Computed values

r2SCAN predicts that Mo₂CrNbN₄ (P3̄m1) has a ΔEf of -0.66 eV per atom.